Simulation summary

| formula | space group | functional | remark | calculated k-mesh bandgap (can be wider than the actual bandgap, values under 0.1 eV given as 0) [eV] |
|---|---|---|---|---|
| BaBi2Mn2O8 | R-3 | PBE+U | - | 0.86 |
| praseodymium manganese germanide (Pr<sub>2</sub>Mn<sub>3</sub>Ge<sub>2</sub>) | Pmma | DFT (PBE) | 4f levels left out | 0.00 |
| lithium nickel fluoride (LiNi<sub>2</sub>F<sub>6</sub>) | P4<sub>2</sub>nm | DFT (r2SCAN) | - | 0.00 |
| GdRu2Fe2Ge2 | Pnnm | PBE+U | - | 0.00 |
| bismuth manganese aluminum oxide (Bi<sub>2</sub>Mn<sub>2</sub>Al<sub>2</sub>O<sub>9</sub>) | Pbam | PBE+U | - | 1.42 |
| scandium cobalt silicide (Sc<sub>2</sub>Co<sub>3</sub>Si) | P6<sub>3</sub>/mmc | DFT (PBE) | - | 0.00 |
| cesium manganese tungsten oxide (CsMnW<sub>2</sub>O<sub>8</sub>) | P-1 | DFT (r2SCAN) | - | 1.30 |
| vanadium thallium oxide (V<sub>2</sub>TlO<sub>4</sub>) | Pnma | DFT (r2SCAN) | - | 0.00 |
| strontium chromium platinum oxide (Sr<sub>6</sub>Cr<sub>5</sub>PtO<sub>18</sub>) | P3m1 | DFT (r2SCAN) | - | 0.00 |
| lanthanum nickel manganese oxide (La<sub>4</sub>NiMn<sub>2</sub>O<sub>10</sub>) | I4/mmm | DFT (r2SCAN) | - | 0.00 |
| RbCdCrF6 | Imma | PBE+U | - | 3.73 |
| TlFePO<sub>4</sub> | C2/c | DFT (r2SCAN) | - | 1.25 |
| palladium chromium oxide (Pd<sub>2</sub>CrO<sub>4</sub>) | Fd-3m | PBE+U | - | 0.00 |
| titanium manganese carbide (Ti<sub>5</sub>Mn<sub>2</sub>C<sub>3</sub>) | R-3m | DFT (PBE) | - | 0.00 |
| praseodymium chromium antimonide (Pr<sub>5</sub>Cr<sub>2</sub>Sb) | I4/mcm | DFT (PBE) | 4f levels left out | 0.00 |
| GdTeO3F | P-1 | PBE+U | - | 3.37 |